Simulation summary

Crystal; Case; Method; Remark; ⁴⁷Ti isotropic hyperfine coupling constant [MHz]; Dipolar hyperfine constant T for ⁴⁷Ti (A∥ = a_iso + 2T) [MHz]
rutile (titanium dioxide); substitutional iron impurity at the titanium site, charge +2, spin 2, about Cs symmetry, nucleus: Ti with 6 O at 1.86 to 2.08 Å, 2.98 Å from the atom with the most spin; HSE06; hardly checked against measurements for such a metal; -1.93; -0.42